Computed values

Q: What does band alignment (HSE06, as a correction to r²SCAN+rVV10) give for a Rb2SnO2S(1 1 0) slab (Cmcm, No. 63) (atoms: as cut, against: Si)?
A: The HSE06 conduction band offset relative to silicon is 4.28 eV, the HSE06 hole injection barrier from silicon is -1.94 eV and the HSE06 carrier barrier min(ΔEc, ΔEv) from Si is -1.94 eV.

Task: estimate the band alignment (HSE06, as a correction to r²SCAN+rVV10) result for the (100) surface of Sm4O4Se3 (Amm2) (against: Si) (remark: a learned potential puts a cut that couldn't be used 0.13 J/m² lower; 4f levels left out).
Answer: HSE06 conduction band offset relative to silicon 1.21 eV, HSE06 hole injection barrier from silicon -0.27 eV and HSE06 carrier barrier min(ΔEc, ΔEv) from Si -0.27 eV